Simulation summary

Formula; Symmetry; System; Functional; Remark; Result
amorphous InGaZnO_x (In/Ga/Zn molar ratio 2/1/1); -; O atom (neighbours Ga at 1.86 Å (which has 4 O), Ga at 1.95 Å (5 O), Ga at 1.97 Å (4 O)), defect-free quenched configuration #7, spectral broadening 1 eV, measured ZnO peak used as the energy calibration standard; r2SCAN with a full core hole; "such values missed their lab check; a learned potential made the glass"; "photon energy at which the O K-edge absorption cross section first reaches 0.25 Mb 532.62 eV; normalized first moment of the O K-edge XAS spectrum over 528–548 eV 538.68 eV; energy position E_max of the only O K-edge XAS maximum 534.7 eV"
interstitial chlorine in amorphous InGaZnO4 quenched at 3 K/ps; -; site-averaged; r2SCAN + transition-state theory; "a learned potential made the glass; not checked against measurements; a lower hop is often missed; one hop doesn't show how mobile it is"; "log10 of the lowest-barrier hop rate per second, charge -1, Cl moving to another site, at 100 °C -3.4; log10 of the lowest-barrier hop rate per second, charge -1, Cl moving to another site, at 250 °C 1.2; log10 of the lowest-barrier hop rate per second, charge -1, Cl moving to another site, at 400 °C 3.7"
diamond(100)-(2×1), with one H on each dimer atom, after adsorbing 15.8 O per nm²; -; reaction O(g) → O(surface), cell area 1.01 nm²; RPBE//r2SCAN+rVV10; r2SCAN+rVV10 missed its lab check on metals; integral reaction energy at this coverage, averaged from zero coverage -4.08 eV
α-beryllium oxide; -; H–F complex (H_i–F_O), charge state 0, Cs symmetry; RPBE at r2SCAN's lattice; -; "average distance between the defect H atom and 2 neighboring Be atoms 1.384 Å; average distance between the defect F atom and 2 neighboring Be atoms 1.584 Å"
Ru(0001) with one hcp-bound O atom per four top-layer Ru atoms (2×2 periodicity); -; "C atom (bonded to 3 H and C; one of 2 alike) of intact adsorbed iPrOH, adsorbate coverage of 0.99 per nm²"; r2SCAN ΔSCF on r2SCAN+rVV10 geometries; "not checked against measurements; the hole is probably overscreened in this small cell"; "core-level C 1s binding-energy shift (relative to C bonded to 3 H and C in gaseous iPrOH, a mean over 2 such atoms, after adding the adsorbate-free surface's work function) -0.33 eV; final-state (screening) part of the C 1s shift (relative to C bonded to 3 H and C in gaseous iPrOH, a mean over 2 such atoms, after adding the adsorbate-free surface's work function) -1.46 eV"
HfSiO4 (hafnium silicate); I4_1/amd; P–N complex (P_Si–N_O), charge +1, spin 1/2, about Cs symmetry, nucleus: O with 1 Si at 1.63 Å and 2 Hf at 2.11 to 2.31 Å, 2.8 Å from the atom with the most spin, mean of 2 alike; DD-PBE0 on HSE06 geometries; -; "¹⁷O isotropic hyperfine coupling constant -7.33 MHz; axial component of the ¹⁷O hyperfine tensor, (A∥ − A_iso)/2 -4.03 MHz; integrated spin magnetization in the atom's Voronoi volume 0.022 electrons"
gas-phase dissociative electron attachment e⁻ + ScCl2(NMe2) → ScCl(NMe2) + Cl⁻; -; -; CCSD(T)//ωB97X-D3(BJ); not checked against measurements; thermochemical reaction threshold ΔE(0 K) 1.91 eV
aqueous cleavage of the Si-O bond of Si(OPO(OH)2)(OSiH3)2-OSiH3 (a cluster model of SiO2) by H3PO4; -; with 3 extra explicit water molecules and 1 M etchant, via an associative route other than the lowest route identified; ωB97M-V/C-PCM//B3LYP-D4; this method missed its lab check; maximum Gibbs energy rise from the reactants or any minimum to a later transition state at 25 °C 59.9 kJ mol⁻¹
RuAl (ruthenium aluminide); Pm-3m; Bi diffusion via vacancies, Al-site substitutional–vacancy pair, vacancy also on the Al site; RPBE on r2SCAN geometries; "not checked against measurements; a structure wasn't relaxed in its final electronic state; the vacancy wasn't relaxed in its final electronic state; in the lowest pair an atom of Ru has filled the Al vacancy and left its own site empty"; solute–vacancy binding enthalpy at 0 K (positive when the pair is bound) 0.56 eV
amorphous gallium zinc oxide with an atomic Ga:Zn ratio of 5:1; -; "Ga atom (bonded to 5 O; to 4 O without the defect; 2.42 Å from the defect) at interstitial H (charge -1; as a hydroxyl; nearest metals Ga at 2.3 Å, Ga at 2.4 Å, Ga at 2.4 Å, Zn at 2.7 Å and Ga at 3.1 Å)"; DFT-r2SCAN; "not checked against measurements; a learned potential made the glass; metals trap two of the electrons; includes a lasting rearrangement of the glass; without the cell's charged background, about 0.2 eV higher per unit of positive charge; with the core hole its sign may differ"; "initial-state ΔBE(Ga 1s) vs. the Ga mean in the defect-free film 0.09 eV; Ga 1s binding energy shift in the initial-state approximation, relative to the same atom without the defect -0.12 eV"
hydroxylated β-Ga2O3(010) with 5.8 terminal and 5.8 bridging OH/nm²; -; "reaction O-H* + O-Ga(NMe2)2* → (O)2Ga(NMe2)* + HNMe2 (later ligand exchange; following O-H* + Ga(NMe2)3 → O-Ga(NMe2)2* + HNMe2; the grafted Ga is bonded to one O and one OH of the surface), surface supercell of 1.37 nm²"; ωB97M-V//r2SCAN+rVV10; "not checked against measurements; other bonds change too"; "reaction energy including product desorption 0.95 eV; reaction energy, final state = products on the surface before desorption 0.17 eV; ΔE_des of the gaseous product 0.78 eV"
amorphous InGaZnO_x (In/Ga/Zn molar ratio 5/1/6); -; "Zn atom (bonded to 4 O; 2.63 Å from the defect) at interstitial H (charge -1; as H on metal; nearest metals In at 1.8 Å, Ga at 2.2 Å, Zn at 2.6 Å, Zn at 2.7 Å and Ga at 2.9 Å)"; LAK on r2SCAN geometries; "such values missed their lab check; a learned potential made the glass; usually not the lowest form at this charge; the sign means little, as η is near 1"; ⁶⁷Zn quadrupolar coupling constant C_Q -20.1 MHz
bare Au(111); -; ordered monolayer of the phosphonic acid C6H7O3P (R-PO(OH)2 → RPO3* + H2, R = phenyl); rev-vdW-DF2; "not checked against measurements; without the herringbone reconstruction; a small difference, which magnifies errors"; "differential reaction energy per molecule from 3.43 to 3.92 molecules/nm² (negative = favorable) 0.7 eV; differential reaction energy per molecule from 3.92 to 4.58 molecules/nm² (negative = favorable) 0.8 eV"
monolayer GaSe-type InTe on a polar monolayer of α-In2Se3-type Ga2Se3; -; √3×√3 on 2×2 cells, rotated by 30°, the polar layer strained to fit, the polar layer's dipole away from GaSe-type InTe, which lies on its sixfold side; optB86b-vdW; not checked against measurements; "valence band offset (GaSe-type InTe's edge minus the polar layer's) 0.346 eV; valence band edge of GaSe-type InTe relative to the vacuum below the polar layer -4.512 eV"
Pca2₁ HfO2 with Ca on 3.12% and Mo on 3.12% of the cation sites; -; zero external stress, random alloy modelled by one Hf30CaMoO64 SQS; DFT-PBEsol; -; "mean static k value at fixed strain 23.7; ε_aa(0) at fixed strain, a being the long axis 21.2; κ along b (static, fixed strain) 25.8; low-frequency dielectric constant along [001], the polar axis, at constant strain 24.0"
amorphous As2Se3; -; one N2 molecule, at one cell's bottleneck, centred 2.44 Å from the nearest atom of the undisturbed glass, closest contact N to Se 2.86 Å; r2SCAN on r2SCAN+rVV10 geometries; "not checked against measurements; a learned potential made the glass; the top is approximate, as no saddle converged"; "activation energy of permeability (peak of the lowest-barrier path across the glass, gas-phase reference) 0.88 eV; diffusion barrier (highest point on the lowest-barrier path through the glass, relative to the lowest-energy site) 0.81 eV"
gas-phase dissociative electron attachment e⁻ + Cu(nacnac)(PF3) → Cu(PF3) + nacnac⁻; -; nacnac: N,N'-dimethyl-2,4-pentanediiminato; ωB97M-V//ωB97X-D3(BJ); not checked against measurements; thermochemical reaction threshold ΔE(0 K) 2.73 eV
Re at the coincidence-site interface formed by Mo(110) and wurtzite-type AlN(000-1) with N termination; -; Γ = 1/0.84 atoms/nm², 6:5 interface supercell, twisted by 19.5°, AlN lattice strained 1.4% and -0.6%; DFT-r2SCAN; "this method missed its lab check; an idealized interface, with no sites tried inside the AlN"; "ΔW_sep per solute atom (Rice-Wang), solute on the Mo fracture surface, negative for embrittlement 0.06 eV; W_sep(segregated) − W_sep(clean), solute on the Mo free surface 0.01 J/m2"
Mo2N (dimolybdenum nitride); I4_1/amd; interstitial Ge (Ge_i); RPBE on r2SCAN geometries; "not checked against measurements; the host's order may not be its lowest; the perfect host can distort, which makes this less sure; a lower, disordered structure isn't counted"; solution energy of Ge relative to bulk Ge 3.76 eV
4H-SiC; P63mc; Mg on Si's site next to Si on C's site, in its lowest form at each charge; DFT-HSE06; not checked against measurements; "V_rel (q = +3, E_F = VBM) 10.4 Å³; relaxation volume (charge state +3, electron reservoir at the CBM) 11.6 Å³; strain derivative of the defect formation energy, dE_f/dε, for biaxial tension in the (001) plane, q = +3, E_F at the VBM -343 meV/%; strain sensitivity of the defect formation energy under [100] uniaxial tensile stress, signed minimum over orientations (q = +3, Fermi level at VBM) -260 meV/%; formation energy change per unit tensile strain under [100] uniaxial stress, highest value over orientations, q = +3, E_F at the valence band maximum -74 meV/%"
ZrSiO4 (zirconium silicate); I4_1/amd; La–La complex (La_Zr–La_Zr), charge -1, spin 1/2, about Cs symmetry, nucleus: O with 1 Si at 1.61 Å, 1 Zr at 2.09 Å and 1 La at 2.49 Å, 4.53 Å from the atom with the most spin; PBEsol on HSE06 geometries; -; "¹⁷O isotropic hyperfine coupling constant -2.57 MHz; axial component of the ¹⁷O hyperfine tensor, (A∥ − A_iso)/2 -11.2 MHz; ¹⁷O quadrupole coupling constant -2.74 MHz; integrated spin magnetization in the atom's Voronoi volume 0.069 electrons"
near-interfacial H_i defect in an a-ZrO2/a-Al2O3 stack; -; 4.7 Å deep in the amorphous Al2O3 measured from interface #2, number of bonds: 1 to O for charge +1 e, 2 to Al for charge -1 e; TASK; "one site in one model; a metastable level in HSE06; the same calculation in HSE06 missed its lab check"; (0/-1) charge transition level above the VBM of amorphous ZrO2 1.64 eV
ZrO2(-111) (monoclinic, fluorinated surface, 18.0 F/nm²); -; ligand transfer F* + SnCl4 → Cl* + SnFCl3, which hands Cl to a top Zr atom (originally bonded to 5 F and 3 O), cell area 1.33 nm²; r2SCAN+rVV10; "the ligand ends on another atom; the starting site has a lower form; the surface is metastable, as it has a lower form"; ZPE correction to the reaction energy (separated reactants → separated products) -0.01 eV
atomic Zr on a single ZrS2 sheet (1T polytype, isolated adatom); -; -; DFT-PBEsol; the same calculation in r2SCAN+rVV10 missed its lab check on barriers; E_a for hopping along the fast-diffusion direction 1.033 eV